Computed values

Task: estimate the LDA result for a sheet of Bi3Se4 (R-3m) (2 layers).
Answer: work function 4.76 eV

Task: estimate the PBEsol result for intermetallic Fe₂PdPt₅ (I4/mmm, no. 139) (remark: not the ground state).
Answer: volume 14.3 Å³ per atom

Task: estimate the HSE06 result for a neutral missing cadmium atom (site 1 of 2) in lead cadmium tin telluride PbCdSnTe₃ (P1, no. 1) (36-atom cell, chemical potentials of the pure elements) (remark: doubtful: it includes the strain energy of another functional's geometry).
Answer: defect formation energy 1.15 eV

Task: estimate the SevenNet-l3i5 (machine-learned potential) result for the (001) surface of SnO2 (Fd-3m) (4.5 Å film).
Answer: surface energy 0.78 J/m²

Task: estimate the PBEsol result for the (11-20) surface of Hf2ZrC2N (P-3m1) (6.5 Å film).
Answer: work function 3.31 eV

Q: What does HSEsol give for the (100) surface of Ti2CoIn (C2/m) (12.3 Å film)?
A: The work function is 3.01 eV.

Task: estimate the BLYP result for the (010) surface of MgCd5Te6 (Cm) (20.6 Å film).
Answer: ionization potential 5.10 eV

Q: What does LDA give for HfSn₂SiO₆ (R3, no. 146)?
A: The mean electronic relative permittivity is 4.641, the long-wavelength refractive index (mean over directions) is 2.154 and the birefringence (extraordinary less ordinary index) is -0.082.

Task: estimate the PBEsol result for intermetallic SrPt₃ (R3̄m, no. 166).
Answer: density of states within about 0.4 eV of the Fermi level 0.578 states/eV per atom

Task: estimate the PET-OMAD-S (machine-learned potential) result for the (110) surface plane of intermetallic ScZrRuIr (F4̄3m, no. 216) (9.1 Å thick film).
Answer: surface energy 2.06 J/m²

Q: What does PBEsol give for Bi substituting for Ba (site 1 of 2) in BaTiO3 (C2221) (1 in 6) (remark: doubtful: the result may have an error that comes from the set-up or the analysis)?
A: The mean distance from the doped site to its 12 nearest neighbours is 2.821 Å.

Task: estimate the BEEF-vdW result for a neutral germanium-on-silicon antisite (site 1 of 3) in Sn₇Ge₆Si₃ (Pm, no. 6) (32-atom cell, chemical potentials of the pure elements) (remark: doubtful: it includes the strain energy of another functional's geometry).
Answer: defect formation energy -0.10 eV

Q: What does r²SCAN+SOC give for Te substituting for P in La8P3NS3 (R-3m) (1 in 6) (remark: doubtful: it includes the strain energy of another functional's geometry)?
A: The substitution energy is 0.51 eV.

Q: What does r2SCAN give for the hafnium vanadium nitride HfVN₂ (P4/mmm, no. 123)?
A: The density of states within about 0.4 eV of the Fermi level is 0.762 states/eV per atom.

Task: estimate the r2SCAN result for the (110) surface of Co5Ga4Ge (P4/mmm) (8.0 Å film) (remark: doubtful).
Answer: surface energy 1.39 J/m²

Task: estimate the HSE06 result for the (112̄0) surface plane of Al₃InP₂Sb₂ (P3m1, no. 156) (8.3 Å thick film).
Answer: mean distance to the nearest neighbour 2.475 Å, distance between the film's outermost nuclei 7.129 Å and shortest distance between two atoms 2.308 Å

Q: What does r2SCAN give for RhZn8 (I4/mmm)?
A: The lattice constant a is 8.183 Å, the lattice constant c is 3.705 Å, the density is 8.380 g/cm³, the mean distance to the nearest neighbour is 2.666 Å and the shortest distance between two atoms is 2.663 Å.

Task: estimate the HSE06 result for the (112̄0) surface plane of hafnium sulfide Hf₂S₃ (R3̄, no. 148) (12.1 Å thick film).
Answer: theoretical band gap 0.00 eV

Q: What does HSE06 give for intermetallic VPd₇ (I4/mmm, no. 139) (remark: doubtful: it includes the strain energy of another functional's geometry)?
A: The energy of formation is -0.23 eV per atom.

Task: estimate the PBEsol result for intermetallic VCrRu₂ (P4/mmm, no. 123).
Answer: density 9.750 g/cm³, mean distance to the nearest neighbour 2.565 Å, mean distance from V to its 8 nearest neighbours 2.565 Å and mean distance from Cr to its 8 nearest neighbours 2.565 Å

Q: What does PBEsol give for the (110) surface plane of intermetallic Au₅Cu₃ (P4/mmm, no. 123) (6.0 Å thick film)?
A: The work function is 5.10 eV.

Q: What does OFR2 give for intermetallic NbMnPd₂ (P4/mmm, no. 123)?
A: The density of states within about 0.4 eV of the Fermi level is 0.523 states/eV per atom, the spin polarisation near the Fermi level is -77.03 % and the largest spin moment on one atom is 3.083 μB.

Q: What does r2SCAN give for the (001) surface plane of intermetallic CaSn₂Bi₂ (Cmcm, no. 63) (6.9 Å thick film)?
A: The work function is 3.75 eV.

Q: What does SG4 give for the (111) surface plane of intermetallic Ti₃Ga (Pm3̄m, no. 221) (13.7 Å thick film)?
A: The surface energy is 2.15 J/m².